Computed values

r2SCAN with the gap of HSE06, with independent particles predicts that BiMn2O5 [Pbam, No. 55] (gap: HSE06, wavelength: 270, period: 100, width: 30, height: 150) has a film refractive index at 270 nm of 3.00 and an optical constant k of the film at 270 nm of 0.89.